At the DFT-r2SCAN level, TiN (titanium nitride) [Fm-3m] (under [110] uniaxial compressive stress) (remark: past the first instability in r2SCAN) shows an energy increase ΔE over the unstrained state at 26% compressive strain of 1329.1 meV/atom, an energy increase ΔE over the unstrained state at 26.5% compressive strain of 1377.2 meV/atom, an energy increase ΔE over the unstrained state at 27% compressive strain of 1423.6 meV/atom and an energy increase ΔE over the unstrained state at 28% compressive strain of 1515.1 meV/atom.
According to r²SCAN-D4//ωB97X-D3(BJ), the gas-phase dissociation AsH2(NHMe) → AsH(NHMe) + H (remark: not checked against measurements) has a bond dissociation energy at 0 K of 2.78 eV.